Calculated properties

Calculations on Hf_Al–C_N in aluminum nitride (charge -1, spin 1/2, about Cs symmetry, nucleus: Al with 4 N at 1.90 to 1.94 Å, 2.95 Å from the atom with the most spin, mean of 2 alike) with PBEsol on HSE06 geometries yield a ²⁷Al C_Q of -1.80 MHz and a Voronoi atomic spin population ρ of 0.124 electrons.

With PBEsol on HSE06 geometries, we obtain for Si_Al–Ga_Al in α-aluminum oxide in R-3c (charge 0, spin 1/2, about C3 symmetry, nucleus: Al with 6 O at 1.83 to 2.00 Å, 3.77 Å from the atom with the most spin, mean of 3 alike) (remark: this charge is never the stable one; the sign means little, as η is near 1) a ²⁷Al C_Q of -3.10 MHz.